Calculated properties

With DFT-r2SCAN, we obtain for Sc5MgCu4 (space group P4/mmm) a B0 of 78 GPa.
Calculations on Bi2Ge2Te5 (space group R3m) with r2SCAN+rVV10 yield a Pugh's ratio B/G of 1.79, a longitudinal speed of sound of 2.80 km/s, a transverse speed of sound of 1.58 km/s, a mean acoustic wave velocity of 1.76 km/s, a Debye temperature of 166 K and a minimum lattice thermal conductivity of 0.33 W/m·K.
With r2SCAN+rVV10, we obtain for Ta2MoSe2S4 (space group No. 156) an E_form of -1.0 eV per atom.
With r2SCAN+rVV10, we obtain for KZn(O2)Cl3 (space group No. 14) a 3p-projected electron count per K site in the occupied bands of 6.0, a VBM-referenced center of mass of the occupied K 3p partial DOS of -11.24 eV, a 3d-projected electron count per Zn site in the occupied bands of 10, a VBM-referenced center of mass of the occupied Zn 3d partial DOS of -4.89 eV, a 3p-projected electron count per Cl site in the occupied bands of 5.7 and a VBM-referenced center of mass of the occupied Cl 3p partial DOS of -1.23 eV.